First-principles data

formula & symmetry & case & method & remark & result \\
\hline
gas-phase ion-pair formation e⁻ + AlCp → Al⁺ + Cp⁻ + e⁻ & - & - & B2GP-PLYP-D3(BJ)//ωB97X-D3(BJ) & not checked against measurements & thermodynamic threshold (T = 0 K) 8.05 eV \\
near-interface regular Ga–O bond, a-Al₂O₃ on a-InGaZnO₄ & - & 1.1 Å into the amorphous InGaZnO4 from interface 2, total charge 0, reaction: Ga-O + H2 → Ga-H + H-O & HSE & one path at one site in one model; may include a change elsewhere in the stack; not checked against measurements & E_a (forward) 0.57 eV; reverse barrier 0.20 eV; energy of reaction (final minus initial state) 0.37 eV \\
dissociative attachment of a free electron to MoF₂Cl₂ (gas phase, products MoFCl₂⁻ and F) & - & - & B2GP-PLYP-D3(BJ)//ωB97X-D3(BJ) & not checked against measurements & thermodynamic threshold (T = 0 K) 2.54 eV \\
Si₃N₄/GaN stack with interfaces on the polar GaN faces & - & N atom (bonded to 3 Si at 1.66 to 1.78 Å; 2.6 Å from the defect's centre; 4.5 Å into the amorphous Si3N4 from the interface at the Ga face (0001) of GaN) at an N vacancy (charge +1; 5.5 Å into the amorphous Si3N4 from the interface at the Ga face (0001) of GaN) in a stack & HSE06 ΔSCF & atoms' shifts narrowly missed their lab check; one small model of the interface; includes this model's interface dipole & N 1s core-level shift (CLS) from the mean binding energy inside the GaN in the absence of the defect 0.05 eV \\
single-layer In₂S₃ with an α-In₂Se₃-type structure & - & at -1% biaxial strain, in a form with sixfold metals and the middle anion moved along a lattice vector, on the polar form's lattice & r2SCAN+rVV10 & not checked against measurements & energy relative to the polar form -54.99 meV per 5-atom cell \\
D022 Al₃Ti & I4/mmm & r2SCAN-relaxed structure & LAK + Boltzmann transport with a constant relaxation time & the same calculation in r2SCAN missed its lab check on Hall coefficients for a constant mean free path; a component's sign depends on the scattering that is assumed & ordinary R_H (B ∥ a, B → 0, 295 K) -0.216 ×10⁻¹⁰ m³/C; ordinary Hall coefficient R_0 in the low-field limit (T = 295 K, H ∥ c, negative for electrons) 1.41 ×10⁻¹⁰ m³/C; 295 K ordinary Hall coeff. (low field, avg. over directions, − for electrons, + for holes) 0.325 ×10⁻¹⁰ m³/C \\
monoclinic HfO₂ & P2₁/c & Br substituting for O (BrO), O site surrounded by 3 Hf atoms averaging 2.08 Å away, m_tot(q = +5) = 0 μB, m_tot(q = +4) = 1 μB & HISS & it has rearranged away from the named sites; a lower electronic state was found; one charge is never the lowest (negative U); an unsure charge correction; the host also self-traps holes; such barriers missed their lab check, and real ones can be far lower & classical hole capture barrier at charge +4 from the configuration coordinate diagram 0.34 eV; non-radiative hole-capture barrier by Marcus theory, starting from charge state +4 0.27 eV \\
Al(CH₂CHCH₂)I adsorbed on the Al/Ni-terminated NiAl(110) surface & - & - & rev-vdW-DF2 & - & intra-adsorbate Al–I bond length 2.65 Å \\
aqueous-phase peracetic acid oxidation of the Si-Ge bond in a SiH₂(OH)-GeH₃ cluster representing SiGe & - & multistep oxidation in 1 M etchant with 3 extra explicit solvent waters & ωB97M-V/SMD//B3LYP-D4 & this method missed its lab check; ωB97M-V's barriers for Ge and SiGe are far above those from measured etch rates & ΔG‡ at 25 °C (maximum rise in G from the reactants or any prior minimum) 81.2 kJ/mol; common logarithm of the transition-state theory (TST) rate per bond per second in 1 molar etchant at 25 °C -1.4; log_10 of the second-order transition-state theory rate constant per bond in M⁻¹ s⁻¹ (25 °C, dilute limit) -1.4 \\
Al3Li & Pm-3m & Al vacancy & r²SCAN & this method missed its lab check on diffusion in compounds; its lowest form is Li vacancy plus Li on Al's site & barrier height for migration 0.75 eV; activation energy for diffusion (formation + migration), stoichiometric crystal at 300 °C 1.66 eV; E_sp − E_unrec, saddle point minus unreconstructed defect 0.73 eV \\
Nb5B6 & Cmmm & r2SCAN structure, axes a < c < b & r2SCAN + spin-orbit coupling & - & areal ballistic conductance for transport normal to the (111) plane 0.581 ×10¹⁵ S/m² \\
an isolated pair of neutral B and Lu atoms & - & lowest electronic state found, spin-unrestricted & scalar-relativistic PBE0 & unlike r2SCAN's & excess of α over β electrons at an interatomic distance of 0.2 Å 2; excess of α over β electrons at an interatomic distance of 0.3 Å 0.00 \\
an isolated pair of neutral Ni and Ag atoms & - & lowest electronic state found, classical scattering by the repulsive part of the potential, Ni striking Ag at rest, by laboratory energy & scalar-relativistic r2SCAN & not checked against measurements & nuclear stopping cross section at 154 eV 291 eV Å²; nuclear stopping cross section at 463 eV 549 eV Å²; nuclear stopping cross section at 1544 eV 1000 eV Å²; nuclear stopping cross section at 4632 eV 1640 eV Å² \\
the gas-phase dissociative ionization e⁻ + GeOI2 → GeI2 + O⁺ + 2 e⁻ & - & - & r2SCAN-D4//ωB97X-D3(BJ) & not checked against measurements & thermodynamic threshold (T = 0 K) 17.37 eV \\
amorphous SiO₂ with a methylated surface, used as a model of SiOCH, having 2.8 Si-CH₃ and 1.4 OH per square nanometer & - & tricarbonyl(trimethylenemethane)ruthenium adsorbed on a full inhibitor layer of (dimethylamino)trimethylsilane (bound by SiMe3(NMe2) + H* → SiC3H9* + C2H7N; 0.7 per nm²), 1.45 nm² supercell, gas pressure 10 Pa & transition-state theory on r2SCAN+rVV10 & not checked against measurements; one patch of a glass that a learned potential made; the slab may have a lower form; with estimated vibrations & log10 θ_eq of the intact molecule at 250 °C, neglecting reactions -9.2 \\
neutral Sc atom interacting with a neutral Cs atom in vacuum & - & ΔE = E_pair − ΣE_atom, lowest electronic state identified & scalar-relativistic ωB97M-V & not checked against measurements & interatomic potential energy U(r) at r = 0.6 Å 1075.9 eV; interatomic potential energy U(r) at r = 0.7 Å 643.4 eV; interatomic potential energy U(r) at r = 0.8 Å 413.8 eV; interatomic potential energy U(r) at r = 0.9 Å 279.1 eV; interatomic potential energy U(r) at r = 1 Å 191.6 eV; interatomic potential energy U(r) at r = 1.1 Å 130.4 eV \\
Si(001)-2×1 with H background coverage around the reaction site and one P atom just beneath that site & - & reaction Cl* + H* → HCl(g) (recombinative desorption) at neighbouring atoms of two dimers in one row (Si-Cl and Si-H), A = 2.36 nm² per surface cell & r2SCAN+rVV10 & not checked against measurements & ΔE to the non-interacting products (reaction energy) 2.18 eV; reaction energy, final state = products on the surface before desorption 2.01 eV; desorption energy E_des (gaseous product) 0.17 eV \\
dissociation of VI₂ into VI and I in the gas phase & - & - & PBE0-D3(BJ)//ωB97X-D3(BJ) & not checked against measurements & BDE(0 K) 3.28 eV \\
a-InGaZnO₄ (cooling rate 270 K/ps) & - & Zn atom (neighbours O at 1.93, 2.01 and 2.02 Å; H at 1.65 Å; nearest metal Zn at 2.98 Å; 1.65 Å from the defect) at an O vacancy holding one H (charge +1; as H on metal; the missing O was bonded to 1 In and 2 Zn; nearest metals Zn at 1.8 Å, In at 2.2 Å, Zn at 2.3 Å, In at 2.8 Å and Ga at 3.1 Å) & r²SCAN & such values missed their lab check; a learned potential made the glass; includes a lasting rearrangement of the glass & QCC C_Q for Zn-67 -13.6 MHz; asymmetry η_Q of the quadrupole coupling tensor 0.67 \\
gaseous SeH(SH) & - & name: hydrido(sulfanyl)selenium & binary-encounter-Bethe (BEB) theory on Hartree-Fock orbitals with an ωB97M-V threshold & not checked against measurements & peak electron-impact total ionization cross section (TICS) 8.65 Å²; E(σ_max) for electron-impact ionization 60 eV \\
clean TiN (100) facet & - & reaction MoO2Cl2 → MoO2Cl* + Cl* at a full inhibitor layer of benzenethiol (bound by PhSH → C6H5S* + ½ H2; 2.8 per nm²), 1.78 nm² supercell, gas pressure 10 Pa & transition-state theory on rev-vdW-DF2//r2SCAN+rVV10 & not checked against measurements; from a constrained structure, not a true saddle; the inhibitors move aside, over an unknown barrier; the product can fall back, so it assumes a further step that takes 1 s; with estimated vibrations & log10(r_net / s⁻¹) per site at 250 °C, competing reactions neglected 4.2; log10(r_net / s⁻¹) per site at 400 °C, competing reactions neglected 1.7; log10(r_net / s⁻¹) per site at 550 °C, competing reactions neglected -1.1 \\
the gas-phase dissociative electron attachment e⁻ + C2F5Cl → CF2ClCF2 + F⁻ & - & parent molecule: chloropentafluoroethane & B2GP-PLYP-D3(BJ)//ωB97X-D3(BJ) & not checked against measurements & thermodynamic threshold (T = 0 K) 1.83 eV \\
O-site F dopant in amorphous InGaZnO (In/Ga/Zn = 2/1/3) & - & mean across sites & r²SCAN & a learned potential made the glass; not checked against measurements; some of its traps are shallow in r2SCAN, and may ionise in a larger cell & transition level (+1/-1) below E_c -1.14 eV \\
TaSi₂ & P6₂22 & interstitial Ge atom (Geᵢ) & r²SCAN & not checked against measurements; it pushes an atom of Si off its site & solution energy of Ge relative to bulk Ge 4.73 eV \\